Within ωB97X-D3(BJ), the gas-phase ligand-exchange reaction MoOCl3 + Al(C2H5)3 → MoO(C2H5)Cl2 + Al(C2H5)2Cl is found to have a Mo-C distance (new bond in the first product) of 2.08 Å, a Mo-C Mayer bond order (new bond in the first product) of 1.09, a Hirshfeld charge on the Mo in the first product of 0.74 e, a Al-Cl distance (new bond in the second product) of 2.11 Å, a Al-Cl Mayer bond order (new bond in the second product) of 1.14 and a Hirshfeld charge on the Al in the second product of 0.56 e.

the transition state of the gas-phase protolysis MoCp2Cl2 + N2H4 → Mo(NH2NH)CpCl2 + CpH (triplet pathway, step 2 of 2) was studied in ωB97X-D3(BJ), where its Mo-C distance (bond that the reaction breaks) equals 4.11 Å, its Mo-C Mayer bond order (bond that the reaction breaks) equals 0.00, its H-N distance (bond that the reaction breaks) equals 1.26 Å, its H-N Mayer bond order (bond that the reaction breaks) equals 0.40, its Mo-N distance (bond that the reaction forms) equals 2.07 Å and its Mo-N Mayer bond order (bond that the reaction forms) equals 1.31.

the transition state of the gas-phase silylation MoCp2Cl2 + SiH4 → Mo(SiH3)CpCl2 + CpH (singlet path) was studied in ωB97X-D3(BJ), where its Mo-C distance (breaking bond) equals 2.34 Å, its Mo-C Mayer bond order (breaking bond) equals 0.89, its H-Si distance (breaking bond) equals 2.34 Å, its H-Si Mayer bond order (breaking bond) equals 0.04, its Mo-Si distance (forming bond) equals 2.52 Å and its Mo-Si Mayer bond order (forming bond) equals 0.89.